First-principles data

grain-boundary Nb in fcc Cu, S11 (113)[1$\bar{1}$0] symmetric tilt boundary, one solute atom per 0.85 nm² by PBEsol (remark: the same calculation in r2SCAN missed its lab check) => impurity segregation energy from substitutional solution in bulk copper, energetically most favourable site (negative if bound) -0.31 eV